Simulation summary

GGA-PBEsol predicts that tetragonal Ag₃AsS₄ (I-42m, tetragonal) has an arithmetic mean of the Voigt and Reuss shear moduli of 14.26 GPa, a Young's modulus E in the Hill approximation of 39.86 GPa, an elastic tensor component C11 of 77.26 GPa, an elastic tensor component C12 of 58.41 GPa and an elastic tensor component C13 of 59.19 GPa.

r²SCAN predicts that Ga at the Zn position (Ga_Zn) (site 1 of 2) in trigonal MgBeZn₂Te₄ (P3m1, trigonal) (1 out of 8) (remark: doubtful: the moment doesn't fit the electron count, so bands are partly filled on this k-mesh) has a total magnetization of the cell of 0.556 Bohr magnetons and a largest atomic spin magnetic moment of 0.134 Bohr magnetons.

HSEsol predicts that a (10-10) slab of hexagonal TiRhP (P-62m, hexagonal) (10.8 Å thick) (remark: doubtful: it includes the strain energy of another functional's geometry) has a γ_surf of 2.71 J m⁻².

LDA predicts that Y2FeAl5Ga (I4mm) (remark: doubtful: it includes the strain energy of another functional's geometry) has an E_f of -0.50 eV per atom.

r²SCAN predicts that In at the Si position (In_Si) in monoclinic Gd₂Si₂O₇ (C2/m, monoclinic) (1 out of 6) has a total magnetization of the cell of 41 Bohr magnetons and a largest atomic spin magnetic moment of 6.907 Bohr magnetons.

PET-OMat-S (machine-learned potential) predicts that orthorhombic Zr₃FeN (Cmcm, orthorhombic) (remark: without LO-TO splitting) has a highest-frequency Γ mode without LO–TO splitting of 456 cm⁻¹.

GGA-PBEsol predicts that the (101) surface of IrNi5Zn4 (P4/mmm) (10.4 Å film) has a γ_surf of 2.22 J m⁻².

HSE gives a thin film exposing the (100) face of Ta₃WMo₂ (film thickness ~9 Å, plane indexed on the ordered lattice) a theoretical VBM–CBM gap of 0.00 eV.

GGA-PBEsol gives a (100) slab of orthorhombic Pt₄Pd₃ (Immm, orthorhombic) (5.5 Å thick) a workfunction of 5.33 eV.

r²SCAN predicts that neutral antisite Sc on the Pd sublattice (Sc_Pd) in tetragonal Mg₂Sc₂Pd (I4/mmm, tetragonal) (25-atom supercell, elemental reference states) has a formation enthalpy of 2.56 eV.

r2SCAN+D3(BJ)-ATM predicts that tetragonal RaBe₂P₂ (I4/mmm, tetragonal) has an electron band mass of 0.50 m₀.

HSE12 predicts that orthorhombic YWN₃ (Ama2, orthorhombic) has a theoretical minimum direct band gap of 3.075 eV.

HSE predicts that a neutral vacancy on the Al sublattice (V_Al) (next to 6 Al, 2 Nb and 4 Ti) in orthorhombic Ti₃Nb₃Al₁₀ (Cmmm, orthorhombic) (32-atom supercell, elemental reference states) (remark: doubtful: it includes the strain energy of another functional's geometry) has a formation enthalpy of 2.85 eV.

r2SCAN+rVV10 gives a 2D sheet of orthorhombic SnTe (Pnma, orthorhombic) (1 monolayer) an E_f of -0.12 eV per atom.

GGA-PBEsol predicts that Ge at the As position (Ge_As) in hexagonal SrAuAs (P6₃/mmc, hexagonal) (1 out of 8) has a theoretical gap between the highest occupied and lowest unoccupied levels of 0.000 eV.

PET-MAD-S 1.6 (machine-learned potential) gives BaPdZnSb2 (P4/nmm) an elastic tensor component C44 of 32.83 GPa, a νH of 0.315, a polycrystalline longitudinal sound velocity of 3.568 km s⁻¹, a vt (polycrystal) of 1.854 km s⁻¹ and a Debye temperature derived from elastic moduli of 210.6 K.

GGA-PBEsol gives Zn at the Ga position (Zn_Ga) in hexagonal Ba₄SrGaAl₅ (P-6m2, hexagonal) (1 out of 4) a ΔE_sub of 0.58 eV.

HSE03 predicts that the (010) surface of R-Nb2O5 (C2/m) (5.7 Å film) has a theoretical VBM–CBM gap of 3.83 eV. As measured, bulk Nb2O5 (U3O8 type) has a band gap of 3.3 eV.

HSE predicts that monoclinic GeSi₇ (P2/c, monoclinic) has a theoretical widest band gap in the vicinity of the Fermi level of 1.141 eV and a theoretical gap between the highest occupied and lowest unoccupied levels of 1.141 eV.

HSE gives neutral antisite Ti on the As sublattice (Ti_As) in monoclinic BaTiAs₂O₈ (C2/m, monoclinic) (36-atom host supercell) a theoretical widest band gap in the vicinity of the Fermi level of 4.147 eV, a theoretical gap between the highest occupied and lowest unoccupied levels of 0.189 eV, a total magnetization of the cell of 1 Bohr magnetons and a largest atomic spin magnetic moment of 0.297 Bohr magnetons.

r²SCAN predicts that hexagonal Pd₂Ni₁₂Ge₇ (P-6, hexagonal) has a unit-cell parameter a of 10.02 Å and a unit-cell edge length c of 2.955 Å.

r²SCAN gives RbAuBr4 (P21/c) a theoretical VBM–CBM gap of 1.70 eV.

GGA-PBEsol predicts that orthorhombic Hf₃MnN (Cmcm, orthorhombic) has a DOS within ~0.4 eV of EF of 0.871 states/eV per atom.

HISS predicts that a (100) slab of orthorhombic Nb₃MoRu₂ (Cmmm, orthorhombic) (8.9 Å thick) has a DOS within ~0.2 eV of EF of 0.528 states/eV per atom.

GGA-PBEsol gives a (10-10) slab of hexagonal Mg₃Y₃Zn₂Al (P-62m, hexagonal) (6.6 Å thick) a DOS within ~0.2 eV of EF of 1.042 states/eV per atom.

r2SCAN+SOC predicts that hexagonal Ti₂InN (P6₃/mmc, hexagonal) (remark: doubtful: it includes the strain energy of another functional's geometry) has an E_f of -1.22 eV per atom.

r2SCAN+D3(BJ) predicts that the neutral He interstitial (Heᵢ) in tetragonal Ag₂Cu (P4/mmm, tetragonal) (24-atom host supercell) has a DOS within ~0.4 eV of EF of 0.241 states/eV per atom.

PET-OMat-S (machine-learned potential) predicts that a (110) slab of tetragonal WCo₃Al₂ (P4/mmm, tetragonal) (3.9 Å thick) has a γ_surf of 2.42 J m⁻².

r2SCAN+SOC gives ScPt5P (P4/mmm) a DOS within ~0.4 eV of EF of 0.223 states/eV per atom.

r2SCAN+D3(BJ) predicts that a neutral vacancy on the Sn sublattice (V_Sn) (site 1 of 3) in triclinic Zr₂Sn₃S₃Se₇ (P1, triclinic) (30-atom supercell, elemental reference states) has a formation enthalpy of 4.58 eV.

HSE predicts that Mg3SnSTe2Se (Cm) has an absorption edge at α = 10 μm⁻¹ of 2.269 eV, a 589 nm reflectivity of 34.69 %, a n(589 nm) of 3.860, an imaginary part of the refractive index at 589 nm of 0.149, a n(193 nm) of 1.880 and an imaginary part of the refractive index at 193 nm of 2.017.

r2SCAN+D3(BJ) gives Cl substituting for Te (next to 2 Sb and 1 Sc) in ScSbSe2Te (P1) (1 in 6) a ΔE_sub of -0.20 eV.